## CsLiMnTe2 (I-4m2)
PBEsol results
remark: not the ground state
cell volume per atom: 31.0 Å3/atom

## Al2SnSe (No. 122), biaxially strained by +1% in the (110) plane
TM results
cell volume per atom: 26.7 Å3/atom